Task: estimate the r2SCAN on HSE06 geometries result for a N–H defect pair (N$_\text{O}$–H$_\text{i}$) in monoclinic HfO$_2$ [#14] (charge -1, spin 1/2, on the O site with 3 Hf at a mean 2.08 Å, about C1 symmetry, nucleus: Hf with 6 O at 2.11 to 2.25 Å, 1 N at 2.15 Å and 1 H at 2.39 Å, with the most spin) (remark: hardly checked against measurements for such a metal; this charge is never the stable one; the orbital term is left out, and may be large; the isotropic part lacks core polarization).
Answer: Hf-177 isotropic HFCC -25.9 MHz and ¹⁷⁷Hf anisotropic hyperfine parameter b (A∥ = a + 2b) 4.52 MHz